rev-vdW-DF2 predicts that the band of the Si-O stretch of OH bonded to Si (mixed with the bend of OH bonded to Si; the lower in wavenumber of 2 such; 2 modes per cell) at the reacting site after the step O-SiH2I* + H2O → O-SiH2(OH)* + HI (earlier: SiH2I2 binds at O-H and loses I as HI) on alpha-cristobalite SiO2 (101) surface carrying 4.9 × 10¹⁴ single silanols/cm² (1.6 nm² cell) (remark: such values missed their lab check in r2SCAN+rVV10; the product may have lower forms) has a harmonic wavenumber (intensity-weighted mean) of 859 cm-1.
HSE06 at r²SCAN's lattice predicts that germanium replacing silicon adjacent to silicon on the nitrogen site (Ge_Si–Si_N) in β-silicon nitride in P63/m (charge +2, Cs symmetry, local vibrational mode: the highest of 3, mainly a stretch of N-Si) (remark: may lie within the host's longitudinal optical band) has a harmonic wavenumber of 1142 cm-1.
PBEsol predicts that the band of the symmetric C-H stretch of CH2 bonded to Al and C (one mode per cell) at the reacting site after the step O-H* + AlEt3 → O-AlEt2* + C2H6 on hydroxylated (-111) face of monoclinic-phase HfO2 with singly coordinated OH at 2.3 nm⁻² and bridging OH at 2.3 nm⁻² (1.3 nm² cell) (remark: such values missed their lab check in r2SCAN+rVV10; the product may have lower forms) has a harmonic wavenumber of 2923 cm-1.
r²SCAN+rVV10 gives a gain peak (mostly the Ge-H stretch of GeH bonded to Ge and two Si) in the infrared difference spectrum (after less before, reacting groups only, field normal to the surface, 20 cm-1 line width) of the step Ge2H6(g) → Ge2H5* + H* (at the two atoms of one dimer (bare Ge and bare Ge)) on otherwise H-passivated Si(001)-(2×1) surface (2.4 nm² cell) (remark: the product may have lower forms) a harmonic wavenumber of 2069 cm-1.
PBEsol predicts that the band of the C-C stretch of CH3 bonded to C (2 modes per cell) at the reacting site after the step ZnEt2 → ZnEt* + Et* on Ru(0001) with no preadsorbed species (1.0 nm² cell) (remark: such values missed their lab check in r2SCAN+rVV10; the product may have lower forms) has a harmonic wavenumber (intensity-weighted mean) of 999 cm-1.
rev-vdW-DF2 predicts that the band of the antisymmetric deformation of CH3 bonded to two Rh (the higher in wavenumber of 2 such; one mode per cell) at the reacting site before the step Me* + H* → CH4 (earlier: CH4 dissociates at a bond to H) on Rh(111) with no preadsorbed species (1.0 nm² cell) (remark: such values missed their lab check in r2SCAN+rVV10) has a harmonic wavenumber of 1395 cm-1.
PBEsol predicts that the band of the bend of OH bonded to Ga (the higher in wavenumber of 2 such; one mode per cell) at the reacting site before the step O-H* + AlMe3 → O-AlMe2* + CH4 on InGaZnO4 (amorphous, surface OH: 6.9 nm⁻²) (1.2 nm² cell) (remark: such values missed their lab check in r2SCAN+rVV10; one small patch, and a learned potential made the glass) has a harmonic wavenumber of 1018 cm-1.
r²SCAN+rVV10 gives the band of the skeletal bend at Al bonded to three F and three O (mixed with the motion of the slab's own bonds; Al-F stretch of F bonded to three Al; 2 modes per cell) on fluorinated α-Al2O3(1-102), with 8.2 terminal F and 8.2 bridging F per nm² (1.2 nm² cell) (remark: such values missed their lab check in r2SCAN+rVV10; less sure, as it couples to atoms that were held) a harmonic wavenumber (intensity-weighted mean) of 587 cm-1.